compound	system	theory	remark	adsorption energy penalty vs. the clean surface (positive = weaker binding) [eV]
Ru(dmbd)(CO)3 adsorbed on Ru(10-15) precovered with 5.9 CO per nm²	1.69 nm² cell, dmbd: 2,3-dimethylbutadiene	optB88-vdW//rev-vdW-DF2	the same calculation in rev-vdW-DF2 missed its lab check on clean surfaces; it may split as it lands	0.41
CH3CH2OH adsorbate on Rh(111) with a preadsorbed Me-amd density of 2.5 nm⁻²	1.57 nm² cell, Me-amd: N,N'-dimethylacetamidinate	rev-vdW-DF2	this method missed its lab check on clean surfaces; the clean surface's cell may differ in width; it binds differently on the clean surface	-0.07
NH2 adsorbed on Mo(110) precovered with 1.1 PhMe per nm²	supercell area of 1.75 nm²	optB88-vdW//rev-vdW-DF2	the same calculation in rev-vdW-DF2 missed its lab check on clean surfaces; the clean surface's cell may differ in width	0.07
Ni(dmap)2 adsorbed on Ni/Si-terminated NiSi(111) precovered with 7.8 Ni per nm²	1.54 nm² cell, dmap: 1-dimethylamino-2-propoxide	r²SCAN+rVV10//rev-vdW-DF2	the same calculation in rev-vdW-DF2 missed its lab check on clean surfaces; an adsorbed state may be short-lived; the clean surface was searched harder than the layer; it binds differently on the clean surface	1.44
Al(CH3)2Cl adsorbate on the Al termination of θ-CuAl2(001) with an existing iodine adlayer of 6.8 atoms nm⁻²	supercell area of 1.46 nm²	r²SCAN+rVV10//rev-vdW-DF2	the same calculation in rev-vdW-DF2 missed its lab check on clean surfaces; it binds differently on the clean surface	0.79
HCOOH adsorbed on Ir(211) precovered with 1.6 (Cp) per nm²	1.82 nm² cell	optB88-vdW//rev-vdW-DF2	the same calculation in rev-vdW-DF2 missed its lab check on clean surfaces; the clean surface's cell may differ in width	0.04
SiH3SiH2/iPr-dad-covered CoSi2(111) (Si-terminated, 0.7 iPr-dad/nm²)	1.49 nm² cell, iPr-dad: 1,4-diisopropyl-1,4-diazabutadiene	rev-vdW-DF2	this method missed its lab check on clean surfaces; a bond is so stretched that an adsorbate may be little more than its pieces; the clean surface was searched harder than the layer; the clean surface's cell may differ in width	0.23
Co(tmeda)Cl2 adsorbed on Co/Si-terminated CoSi(100) precovered with 3.8 I per nm²	1.56 nm² cell, tmeda: tetramethylethylenediamine	RPBE//rev-vdW-DF2	the same calculation in rev-vdW-DF2 missed its lab check on clean surfaces; the search may have missed a lower arrangement of the layer; it binds differently on the clean surface	1.11